DFT results

Compound	System	Method	Remark	Result
elementary step CH₂CHN* → CHCHN* + H* at the Al/Ni-terminated (110) surface of NiAl	-	r2SCAN+rVV10//rev-vdW-DF2	the same calculation in rev-vdW-DF2 missed its lab check	Ea from the adsorbed reactant 0.67 eV
reaction Hf(N(CH3)2)4* → Hf(CH3NCH2)(N(CH3)2)3* + H* on Hf/N-terminated HfN(100)	-	r2SCAN+rVV10//rev-vdW-DF2	the same calculation in rev-vdW-DF2 missed its lab check; the program warned about an electronic state; the barrier may be too low, as DFT didn't follow the whole path	Ea from the adsorbed reactant 0.29 eV; apparent activation barrier, referenced to the gas-phase reactant -3.52 eV
reaction Ru(C6H6)(chd)* → Ru(chd)* + C6H6* on Ru(0001) precovered with 7.5 H per nm²	1.59 nm² cell, chd: 1,3-cyclohexadiene	RPBE//rev-vdW-DF2	the path may rise further; only an estimate, as no saddle converged; the reactant is unbound in this method, so this means little	Ea from the adsorbed reactant 1.14 eV
the reaction AlH2(Cp)* → AlH(Cp)* + H* on Al-terminated Al3Ti(110)	-	optB88-vdW//rev-vdW-DF2	the same calculation in rev-vdW-DF2 missed its lab check	Ea from the adsorbed reactant 0.51 eV; apparent activation barrier, referenced to the gas-phase reactant -1.68 eV